Calculated properties

* AuTlSe2 (C2): PBEsol (remark: doubtful: the gap is so narrow that the bands may be crossed or inverted) calculated Eg^dir 0.419 eV